Computed values

DFT (PBE) predicts that the (001) surface of ferrite (Fe) (14.2 Å slab) has an electron work function of 3.89 eV. As measured, the (001) surface of Fe (Im-3m) has a work function of 4.4 eV ((001) face, approximate value). DFT (LDA) gives the (010) surface of PtNiGe2 (space group P21/m) (5.5 Å film) an electron work function of 4.76 eV.